rhombohedral Ga2MnPt4Re (R-3m); WC; density of states N(E) averaged over approximately EF ± 0.2 eV: 0.796 states/eV per atom; spin polarisation in the vicinity of the Fermi level: -6.06 %; largest on-site spin moment: 3.507 μB